DFT results

* ordered In₀.₂₅Al₀.₇₅Sb (P3m1, No. 156), +2% equibiaxial strain in (112̄0): GGA-PBEsol lowest optical phonon at the zone centre (negative if imaginary) 32.38 cm⁻¹
* calcium scandium oxide (CaSc₂O₄) (P2₁/m, No. 11): GGA-PBEsol lowest optical phonon at the zone centre (negative if imaginary) 93.06 cm⁻¹, mean electronic relative permittivity 4.215, long-wavelength refractive index (mean over directions) 2.053
* Fe3CoB2 (Fmm2): SevenNet-l3i5 (machine-learned potential) lowest optical phonon at the zone centre (negative if imaginary) -78.21 cm⁻¹
* HfTi2Ru3Al6 (Imm2): PET-OMat-S (machine-learned potential) lowest optical phonon at the zone centre (negative if imaginary) 67.14 cm⁻¹